Simulation summary

According to SevenNet-l3i5 (machine-learned potential), CuAg4 (space group Immm) has a volume of 16.9 Å^3/atom.
At the r²SCAN level, tetragonal MgGa2Te4 (space group I422, no. 97) (pressurized to 6 GPa) shows a volume of 26.1 Å^3/atom.
At the PET-MAD-S 1.6+D3(BJ) (machine-learned potential) level, trigonal Cd3Hg2Zn3S8 (space group P3m1, no. 156) (-0.5% [0001] uniaxial strain) shows a volume of 22.9 Å^3/atom.
At the r²SCAN level, Ta5Cr3 (space group P4/mmm) shows a volume of 15.5 Å^3/atom.